Calculated properties

When YScAgZn in F-43m, #216 is calculated with r²SCAN, the mean Bader atomic volume of yttrium is 16.4 Å3, the mean Bader atomic volume of scandium is 13.2 Å3, the mean Bader atomic volume of silver is 29.5 Å3 and the mean Bader atomic volume of zinc is 26.4 Å3. When TiNbFe<sub>4</sub> in P-3m1, #164 is calculated with r²SCAN, the volume magnetization μ<sub>0M</sub> is 1.15 T and the DOS spin polarization at E<sub>F</sub> is 31 %.